First-principles data

triclinic Zn₂Cd₄Se₂Te₃S [P1, #1] by DFT (r2SCAN) → electron effective mass 0.11 mₑ
monoclinic CdMgSeTe [Cc, #9] by DFT (r2SCAN) → electron effective mass 0.16 mₑ
MgHg2Zn3Te6 [P3m1] by DFT (PBEsol) → electron effective mass 0.04 mₑ
monoclinic Bi₂Ba₂O₂Se₃ [C2/m, #12] by vdW-DF3-opt1 → electron effective mass 0.35 mₑ
orthorhombic PbRb₂As₂ [Ibam, #72] by optB88-vdW → electron effective mass 0.14 mₑ
monoclinic RbIBr [C2/m, #12] by DFT (PBEsol) → electron effective mass 0.62 mₑ
monoclinic HgCdPdRb₂Cl₈ [Cm, #8] by DFT (PBEsol) (remark: doubtful) → electron effective mass 2.45 mₑ
hexagonal Be₂Li₂PAs [P-6m2, #187] by mTASK → electron effective mass 0.32 mₑ
tetragonal Al₂CO [P-4m2, #115] by mBJ → electron effective mass 0.33 mₑ
rhombohedral In₄ZnP₄S [R3m, #160] by DFT (PBEsol) → electron effective mass 0.06 mₑ
trigonal LuScCs₂S₄ [P-3m1, #164] by TM → electron effective mass 0.54 mₑ
monoclinic ordered AlP₀.₅As₀.₅ [P2₁/m, #11] by DFT (r2SCAN) (remark: doubtful) → electron effective mass 0.21 mₑ
monoclinic Cs₂CN₂ [C2/m, #12] by mBJ → electron effective mass 0.97 mₑ
Fr2Li3Br5 [C2/m] by SOGGA → electron effective mass 0.32 mₑ
tetragonal Ag₂BeGeSe₄ [I-42m, #121] by DFT (r2SCAN) (remark: doubtful: the gap is so narrow that the bands may be inverted) → electron effective mass 0.08 mₑ
tetragonal PbSrN₂ [I-42d, #122] by hybrid DFT (HSE06) → electron effective mass 0.25 mₑ
orthorhombic AlGa₃Sb₂As₂ [Pmm2, #25] by hybrid DFT (HSE06) (remark: doubtful) → electron effective mass 0.14 mₑ
orthorhombic PbRbCsBrI₃ [Imm2, #44] by DFT (PBEsol) → electron effective mass 0.20 mₑ
trigonal Zn₃CdMg₂S₆ [P3m1, #156] by HLE17 → electron effective mass 0.27 mₑ
ScPdAs [F-43m] by MS2 → electron effective mass 0.50 mₑ
MgTiIrGa [F-43m] by DFT (LDA) → electron effective mass 0.84 mₑ
Li2TlBiBr6 [R-3] by DFT (r2SCAN) (remark: doubtful) → electron effective mass 0.63 mₑ
rhombohedral ZnCd₄STe₄ [R3m, #160] by SCAN+rVV10 → electron effective mass 0.09 mₑ
monoclinic AgCuBaO₂ [C2/c, #15] by DFT (r2SCAN) → electron effective mass 1.38 mₑ